Computed values

r2SCAN (CP2K, on a learned potential's structure, mesh ang: 28, transmission mesh ang: 130) predicts that the Ru (101̄3) GB + 2 O (interstitial, sites 1 and 3) has a specific resistance of 0.857 fΩ m².
kinetic Monte Carlo on r2SCAN (VASP) predicts that the oxygen left on a one-atom-thick platinum overlayer on the (111) face of iridium by an exposure of 3 L to O₂ at 250 K has an oxygen coverage of 0.00 ML.